compound & space group & method & Au 5d electron count per atom (filled states) & centroid of the occupied Au 5d PDOS (E_F = 0) [eV] \\
\hline
orthorhombic LaPt2Au3 & Imm2, no. 44 & DFT-r2SCAN & 9.6 & -4.52 \\